Simulation summary

NiSi (Pnma), self-supporting film (orientation (010), thickness 1.17 nm), 7 atomic layers thick, top surface covered by an ordered hydrogen overlayer at 3.5 atoms nm⁻² by r²SCAN => H height above the topmost atom of the film 1.34 Å, minimum distance between adsorbed H and its nearest Si neighbor 1.50 Å
AlRu (Pm-3m), self-supporting film (orientation (100), thickness 0.75 nm), 5 atomic planes, Al termination on each side, ordered H adsorption on the top surface at 5.6 atoms nm⁻² by r²SCAN => H height above the topmost atom of the film 1.60 Å, minimum distance between adsorbed H and its nearest Al neighbor 1.60 Å